Simulation summary

We ran r2SCAN+rVV10 on Cs₅LiSb₂ in P6₃/mmc and found that its mean Bader effective charge QB of Cs is 0.65 e, its mean Bader effective charge QB of Li is 0.84 e and its mean Bader effective charge QB of Sb is -2.05 e.